DFT results

Crystal	System	Functional	Remark	Zr 3d5/2 chemical shift referenced to the substrate's own Zr 3d5/2 line [eV]
clean monoclinic ZrO2(-111) slab	surface Zr atom (bonded to 6 O, and to O of the adsorbate; 1.2 Å below the adsorbate-free surface's top heavy atom) beside reacted SiMe3(OH) (split into C3H9OSi (on Zr) and H (on O)), θ = 0.75 nm⁻²	HSE06 ΔSCF on r2SCAN+rVV10 geometries	its lab check passed, but had no case like this; other products may be lower; less sure for a transition metal in a compound	-0.24